DFT results

compound, symmetry, method, result
CsCoPdF6, Imma, r2SCAN+U shifted to the HSE06 gap, a-axis refractive index at 589 nm 2.05; refractive index along the b axis at 589 nm 2.72; refractive index at 589 nm for light polarized along c 2.31
La2WMoC3, "Cm, no. 8", r2SCAN meta-GGA, C46 -7.1 GPa